[HSE06] rhombohedral Rb3TlNp3S8 [R-3m, no. 166]: theoretical smallest valence-to-conduction band separation at the same k-point = 0.88 eV
[HSE06] orthorhombic Cs2MnV2O6Cl2 [Cmm2, no. 35]: theoretical smallest valence-to-conduction band separation at the same k-point = 3.23 eV